First-principles data

| Crystal | Symmetry | System | Method | Remark | Formation energy [eV] |
|---|---|---|---|---|---|
| Pb6S2SeTe3 | C2 | neutral S vacancy (site 2 of 2), 36-atom cell, from the pure elements | r2SCAN+rVV10+SOC | doubtful: it includes the strain energy of another functional's geometry | 2.32 |
| Zn3CdS2Te2 | Pm | neutral point defect Zn_S (next to 1 Cd and 3 Zn), 32-atom supercell, referenced to the pure elements | GGA-PBEsol | - | 3.68 |
| KNa2YI6 | R3 | neutral Na vacancy (site 1 of 2), 30-atom cell, from the pure elements | SevenNet-l3i5+D3(BJ) (machine-learned potential) | - | 1.90 |
| Zr5Sb3P | P6_3/mcm | neutral point defect N_i, 36-atom supercell, referenced to the pure elements | r²SCAN | - | 0.45 |
| theta-Al2Cu | I4/mcm | neutral Cu vacancy, 24-atom cell, Al-rich | PET-MAD-S 1.6 (machine-learned potential) | - | 0.67 |
| SnSi3C2Ge2 | C2 | neutral Sn vacancy, 32-atom cell, from the pure elements | r²SCAN | doubtful | 2.17 |
| Ga5InP6 | Pmm2 | neutral point defect P_Ga (site 3 of 3), 24-atom supercell, referenced to the pure elements | r²SCAN | - | 3.12 |
| C15 Fe2Zr | - | neutral point defect V_Fe, 24-site supercell, μ_Fe at the Fe-rich limit | GGA-PBEsol | - | 2.82 |
| Au3In4 | C2/m | neutral In vacancy (6-fold site), 28-atom cell, Au-rich | GGA-PBEsol | - | 1.29 |
| Y2MnPt3Si4 | P-4m2 | neutral Pt vacancy (4-fold site), 30-atom cell, from the pure elements | mBEEF | doubtful: it includes the strain energy of another functional's geometry | 1.76 |
| Nb2TaN3 | P-3m1 | neutral point defect V_Ta, 48-atom supercell, referenced to the pure elements | MS1 | doubtful: it includes the strain energy of another functional's geometry | 1.25 |
| Rh6SrSiAs3 | P-6m2 | neutral point defect Si_As, 33-atom supercell, referenced to the pure elements | PET-OMat-S (machine-learned potential) | - | -0.48 |